Simulation summary

r²SCAN predicts that Cs2BaZn4Ga4Sb8O32 (space group P1) has an incompressibility of 121 GPa.

r²SCAN gives the Pd-Bi compound PdBi3 (space group Im-3) an E_f of -0.13 eV atom⁻¹.

r²SCAN gives the (0001) surface of scandium hafnium nitride (Sc3Hf4N8) (space group R-3m) (remark: on (0001), O next to Hf, H to N) a DFT-r2SCAN energy of side-by-side H2O dissociation products of -1.37 eV.

rev-vdW-DF2 gives MgTlAs (space group R-3m) a mean atomic volume of 27.1 Å3/atom.

r²SCAN gives cesium iridium zinc arsenide (CsIr6Zn4As2) (space group P4/mmm) a modulus of rigidity (G) of 47 GPa and a modulus of elasticity of 119 GPa.

r2SCANh gives KBa2Nb2MoO9 (space group P-3m1) an E_f of -2.90 eV atom⁻¹.

r²SCAN gives BaSrOCl2 (space group C2/m) an E_f of -2.92 eV atom⁻¹.

r²SCAN predicts that the (01-15) surface of vanadium manganese cobalt silicide (VMnCo3Si) (space group R3m) has a specific surface energy of 2.34 J/m².